[DFT (PBE)] niobium monoxide [Pm-3m], neutral vacancy on the O sublattice, simulation box of 24 atoms: D(E) averaged from about 0.4 eV below to about 0.4 eV above EF = 0.413 states/eV per atom
[rSCAN] NbSi3C4 [P3m1], neutral vacancy on the Si sublattice (site 1 of 3), 32-atom supercell, referenced to the pure elements (remark: doubtful: it includes the strain energy of another functional's geometry): defect formation enthalpy ΔHf = 6.8 eV